First-principles data

Task: estimate the HSE06 result for MgMn₂Si₄O₁₂ in #5.
Answer: calculated E_g 2.99 eV

Task: estimate the r2SCAN result for LaPd₂ in #63.
Answer: K_0 97 GPa

Task: estimate the r2SCAN result for ZrTi2W in P4/mmm.
Answer: optical absorption per unit volume of a small spherical particle in water between 400 and 700 nm 14 μm²/μm³ and optical absorption per unit volume of a small spherical particle in water between 700 and 1350 nm 4.7 μm²/μm³

Task: estimate the r2SCAN result for MgAu8Sn2 in Immm.
Answer: E_f -0.16 eV/atom